Calculated properties

Formula & System & Functional & Remark & Excess stress per surface in the direction of the 5.27 Å cell edge (positive values tensile) [N/m] & Surface excess stress per side of the slab, at right angles to the 5.27 Å cell axis (negative if compressive) [N/m] & Magnitude of the shear component of the excess stress per face along the 5.27 Å axis [N/m] \\
\hline
a free-standing (011) film of 4 cation layers cut from polar orthorhombic (Pca21) ZrO2 & polar axis c, bare, faces named by its polarization as cut & r2SCAN+rVV10 & not checked against measurements; the film left that phase as it relaxed, and what it became depends on the search & -2.11 & 6.47 & 0.01 \\